Formula; Symmetry; Case; Method; Ionization potential (IP) [eV]
(11-20)-oriented NiAs-type MgTe surface; -; 10.5 Å film; LDA; 5.5
CaScAuTe3; P21/m; (110) surface, 10.9 Å film; HISS; 5.1